At the DD-PBE0 on HSE06 geometries level, the point defect Co_Hf in ZrHfO4 (space group Pc, #7) (polar orthorhombic phase, Hf and Zr in alternate (001) planes, charge +1, spin 1, about C1 symmetry, nucleus: Co with 6 O at 1.85 to 1.95 Å, part of the defect and with the most spin) (remark: not checked against measurements; a lower, rearranged state exists; the ground state is unsure) shows a cobalt-59 electric quadrupole coupling constant eQV_zz/h of -119 MHz.